Simulation summary

orthorhombic ordered Si₀.₅Ge₀.₅ (Imm2), uniaxial [100] strain of -0.8% / GGA-PBEsol / reciprocal of the direction-averaged inverse hole effective mass: 0.145 m_e / strain energy per atom: 0.667 meV per atom / uniaxial stress (tension positive): -1.186 GPa
rutile TiO2 (P42/mnm), at 12 GPa / LDA / reciprocal of the direction-averaged inverse hole effective mass: 2.184 m_e; vs experimental value: TiO2 (anatase, I41/amd) at ambient pressure: hole mass = 0.8 m_e